Relaxed structures from a DFT study of CuZn (Pm-3m); in tension along [111]

They can include metastable forms, forms that only their symmetry keeps from distorting, and reference structures, such as a clean host or a free molecule. Many lattices were held, and may come from another functional.

The crystal (CuZn), relaxed in r2SCAN with its tensile strain held at 1% and its other strains free:
{"group": "R-3m", "cell": {"a": 4.121, "c": 5.107}, "sites": [["Cu", "3a", 0, 0, 0], ["Zn", "3b", 0, 0, 0.5]]}

The crystal (CuZn), relaxed in r2SCAN with its tensile strain held at 2.5% and its other strains free:
{"group": "R-3m", "cell": {"a": 4.109, "c": 5.183}, "sites": [["Cu", "3a", 0, 0, 0], ["Zn", "3b", 0, 0, 0.5]]}

The crystal (CuZn), relaxed in r2SCAN with its tensile strain held at 5% and its other strains free:
{"group": "R-3m", "cell": {"a": 4.086, "c": 5.309}, "sites": [["Cu", "3a", 0, 0, 0], ["Zn", "3b", 0, 0, 0.5]]}

The crystal (CuZn), relaxed in r2SCAN with its tensile strain held at 7.5% and its other strains free:
{"group": "R-3m", "cell": {"a": 4.065, "c": 5.435}, "sites": [["Cu", "3a", 0, 0, 0], ["Zn", "3b", 0, 0, 0.5]]}

The crystal (CuZn), relaxed in r2SCAN with its tensile strain held at 10% and its other strains free:
{"group": "R-3m", "cell": {"a": 4.043, "c": 5.562}, "sites": [["Cu", "3a", 0, 0, 0], ["Zn", "3b", 0, 0, 0.5]]}

The crystal (CuZn), relaxed in r2SCAN with its tensile strain held at 12.5% and its other strains free:
{"group": "R-3m", "cell": {"a": 4.024, "c": 5.688}, "sites": [["Cu", "3a", 0, 0, 0], ["Zn", "3b", 0, 0, 0.5]]}

The crystal (CuZn), relaxed in r2SCAN with its tensile strain held at 15% and its other strains free:
{"group": "R-3m", "cell": {"a": 4.002, "c": 5.815}, "sites": [["Cu", "3a", 0, 0, 0], ["Zn", "3b", 0, 0, 0.5]]}

The crystal (CuZn), relaxed in r2SCAN with its tensile strain held at 20% and its other strains free:
{"group": "R-3m", "cell": {"a": 3.954, "c": 6.067}, "sites": [["Cu", "3a", 0, 0, 0], ["Zn", "3b", 0, 0, 0.5]]}

The crystal (CuZn), relaxed in r2SCAN with its tensile strain held at 17.5% and its other strains free:
{"group": "R-3m", "cell": {"a": 3.979, "c": 5.941}, "sites": [["Cu", "3a", 0, 0, 0], ["Zn", "3b", 0, 0, 0.5]]}

The crystal (CuZn), relaxed in PBEsol with its tensile strain held at 1% and its other strains free:
{"group": "R-3m", "cell": {"a": 4.107, "c": 5.09}, "sites": [["Cu", "3a", 0, 0, 0], ["Zn", "3b", 0, 0, 0.5]]}

The crystal (CuZn), relaxed in PBEsol with its tensile strain held at 2.5% and its other strains free:
{"group": "R-3m", "cell": {"a": 4.095, "c": 5.165}, "sites": [["Cu", "3a", 0, 0, 0], ["Zn", "3b", 0, 0, 0.5]]}

The crystal (CuZn), relaxed in PBEsol with its tensile strain held at 5% and its other strains free:
{"group": "R-3m", "cell": {"a": 4.072, "c": 5.291}, "sites": [["Cu", "3a", 0, 0, 0], ["Zn", "3b", 0, 0, 0.5]]}

The crystal (CuZn), relaxed in PBEsol with its tensile strain held at 7.5% and its other strains free:
{"group": "R-3m", "cell": {"a": 4.049, "c": 5.417}, "sites": [["Cu", "3a", 0, 0, 0], ["Zn", "3b", 0, 0, 0.5]]}

The crystal (CuZn), relaxed in PBEsol with its tensile strain held at 10% and its other strains free:
{"group": "R-3m", "cell": {"a": 4.028, "c": 5.543}, "sites": [["Cu", "3a", 0, 0, 0], ["Zn", "3b", 0, 0, 0.5]]}

The crystal (CuZn), relaxed in PBEsol with its tensile strain held at 12.5% and its other strains free:
{"group": "R-3m", "cell": {"a": 4.007, "c": 5.669}, "sites": [["Cu", "3a", 0, 0, 0], ["Zn", "3b", 0, 0, 0.5]]}

The crystal (CuZn), relaxed in PBEsol with its tensile strain held at 15% and its other strains free:
{"group": "R-3m", "cell": {"a": 3.984, "c": 5.795}, "sites": [["Cu", "3a", 0, 0, 0], ["Zn", "3b", 0, 0, 0.5]]}

The crystal (CuZn), relaxed in PBEsol with its tensile strain held at 20% and its other strains free:
{"group": "R-3m", "cell": {"a": 3.937, "c": 6.047}, "sites": [["Cu", "3a", 0, 0, 0], ["Zn", "3b", 0, 0, 0.5]]}

The crystal (CuZn), relaxed in PBEsol with its tensile strain held at 17.5% and its other strains free:
{"group": "R-3m", "cell": {"a": 3.962, "c": 5.921}, "sites": [["Cu", "3a", 0, 0, 0], ["Zn", "3b", 0, 0, 0.5]]}

The crystal (CuZn), relaxed in RPBE with its tensile strain held at 1% and its other strains free:
{"group": "R-3m", "cell": {"a": 4.238, "c": 5.252}, "sites": [["Cu", "3a", 0, 0, 0], ["Zn", "3b", 0, 0, 0.5]]}

The crystal (CuZn), relaxed in RPBE with its tensile strain held at 2.5% and its other strains free:
{"group": "R-3m", "cell": {"a": 4.227, "c": 5.33}, "sites": [["Cu", "3a", 0, 0, 0], ["Zn", "3b", 0, 0, 0.5]]}

The crystal (CuZn), relaxed in RPBE with its tensile strain held at 5% and its other strains free:
{"group": "R-3m", "cell": {"a": 4.204, "c": 5.46}, "sites": [["Cu", "3a", 0, 0, 0], ["Zn", "3b", 0, 0, 0.5]]}

The crystal (CuZn), relaxed in RPBE with its tensile strain held at 7.5% and its other strains free:
{"group": "R-3m", "cell": {"a": 4.183, "c": 5.59}, "sites": [["Cu", "3a", 0, 0, 0], ["Zn", "3b", 0, 0, 0.5]]}

The crystal (CuZn), relaxed in RPBE with its tensile strain held at 10% and its other strains free:
{"group": "R-3m", "cell": {"a": 4.161, "c": 5.72}, "sites": [["Cu", "3a", 0, 0, 0], ["Zn", "3b", 0, 0, 0.5]]}

The crystal (CuZn), relaxed in RPBE with its tensile strain held at 12.5% and its other strains free:
{"group": "R-3m", "cell": {"a": 4.142, "c": 5.85}, "sites": [["Cu", "3a", 0, 0, 0], ["Zn", "3b", 0, 0, 0.5]]}

The crystal (CuZn), relaxed in RPBE with its tensile strain held at 15% and its other strains free:
{"group": "R-3m", "cell": {"a": 4.12, "c": 5.98}, "sites": [["Cu", "3a", 0, 0, 0], ["Zn", "3b", 0, 0, 0.5]]}

The crystal (CuZn), relaxed in RPBE with its tensile strain held at 20% and its other strains free:
{"group": "R-3m", "cell": {"a": 4.074, "c": 6.24}, "sites": [["Cu", "3a", 0, 0, 0], ["Zn", "3b", 0, 0, 0.5]]}

The crystal (CuZn), relaxed in RPBE with its tensile strain held at 17.5% and its other strains free:
{"group": "R-3m", "cell": {"a": 4.099, "c": 6.11}, "sites": [["Cu", "3a", 0, 0, 0], ["Zn", "3b", 0, 0, 0.5]]}
